Simulation summary

1. rhombohedral sodium metaniobate(112̄0) (space group R3c), 5.5 Å thick film: DFT (PBE) electron affinity 2.2 eV
2. Hf1 Nb1 S4 (space group P3̄m1), vanadium-for-Nb substitution, substitution level 1/4: r2SCAN+rVV10 density of states within about 0.4 eV of the Fermi level 0.247 states/eV per atom, spin polarisation near the Fermi level 30.82 %, largest spin moment on one atom 1.847 μB